Simulation summary

Q: What does DFT (r2SCAN) give for tetragonal Hf$_{5}$SnSb$_{2}$ (space group I4/mcm, tetragonal)?
A: The absorption cross section per unit volume of a small sphere in water from 400 to 700 nm is 15 μm²/μm³ and the absorption cross section per unit volume of a small sphere in water from 700 to 1350 nm is 5.8 μm²/μm³.

Q: What does DFT (r2SCAN) give for Mg3RhAu (space group Cmcm)?
A: The absorption cross section per unit volume of a small sphere in water from 400 to 700 nm is 20 μm²/μm³ and the absorption cross section per unit volume of a small sphere in water from 700 to 1350 nm is 4.8 μm²/μm³.

Q: What does DFT (r2SCAN) give for tetragonal Ti$_{5}$Zn$_{3}$ (space group P4/mmm, tetragonal)?
A: The absorption cross section per unit volume of a small sphere in water from 400 to 700 nm is 15 μm²/μm³ and the absorption cross section per unit volume of a small sphere in water from 700 to 1350 nm is 3.9 μm²/μm³.

Q: What does DFT (r2SCAN) give for tetragonal Mg$_{3}$Ag$_{2}$Sn (space group P4/mmm, tetragonal)?
A: The absorption cross section per unit volume of a small sphere in water from 400 to 700 nm is 11 μm²/μm³ and the absorption cross section per unit volume of a small sphere in water from 700 to 1350 nm is 1.7 μm²/μm³.